Simulation summary

lead(II,IV) oxide (space group Pbam), -0.75% biaxial strain parallel to (100)
functional: r²SCAN
longest O bond length in the first coordination shell: 2.531 Å
lattice strain Δd/d0 of the (100) planes: 0.395 %

LaTaO4 (space group Cmc21), -2.4% biaxial strain in the (010) plane
functional: r²SCAN
longest O bond length in the first coordination shell: 2.073 Å
lattice strain Δd/d0 of the (010) planes: 2.607 %

Ca3CdO4 (space group Pmmm), -0.5% biaxial strain parallel to (001)
functional: r²SCAN
longest O bond length in the first coordination shell: 2.397 Å
lattice strain Δd/d0 of the (001) planes: 0.337 %

ordered Mg0.25Zn0.75O (space group Cmmm), -0.8% uniaxial strain parallel to [100]
functional: r²SCAN
longest O bond length in the first coordination shell: 2.161 Å
mean ε_trans: 0.240 %

β-gallium(III) oxide (space group C2/m), +1.5% biaxial strain parallel to (010)
functional: r²SCAN
longest O bond length in the first coordination shell: 2.083 Å
lattice strain Δd/d0 of the (010) planes: -0.861 %

PbBiVO5 (space group P-1), at 10 GPa
functional: GGA-PBEsol
longest O bond length in the first coordination shell: 2.140 Å
(V − V0)/V0: -16.19 %

orthorhombic lead(II) oxide, -0.5% biaxial strain parallel to (100)
functional: r2SCAN+rVV10
longest O bond length in the first coordination shell: 2.455 Å
lattice strain Δd/d0 of the (100) planes: 0.284 %

SeO2 (space group Pmc21)
functional: HSE06+D3
longest O bond length in the first coordination shell: 1.791 Å

zinc metatitanate (space group Cmc21)
functional: r²SCAN
longest O bond length in the first coordination shell: 2.137 Å

ordered Mg0.75Zn0.25O (space group C2/m), +0.75% biaxial strain parallel to (100)
functional: r²SCAN
longest O bond length in the first coordination shell: 2.145 Å
lattice strain Δd/d0 of the (100) planes: -0.341 %

gallium monoxide (space group Imm2), -0.5% uniaxial strain parallel to [010]
functional: r²SCAN
longest O bond length in the first coordination shell: 1.897 Å
mean ε_trans: 0.083 %

cristobalite-type PNO (space group I212121), +1% biaxial strain parallel to (010)
functional: r²SCAN
longest O bond length in the first coordination shell: 1.595 Å
lattice strain Δd/d0 of the (010) planes: -0.024 %